DFT results

Task: estimate the PBEsol on HSE06 geometries result for a substitutional platinum dopant next to a substitutional boron dopant in Si (charge 0, spin 1/2, about C3v symmetry, nucleus: Si with 1 B at 2.07 Å and 3 Si at 2.38 to 2.40 Å, 2.07 Å from the atom with the most spin, mean of 3 alike) (remark: rough, as it's sensitive to the k-mesh; the isotropic part lacks core polarization).
Answer: A_iso(²⁹Si) 6.89 MHz and anisotropic ²⁹Si hyperfine constant b (A∥ = a + 2b) 0.33 MHz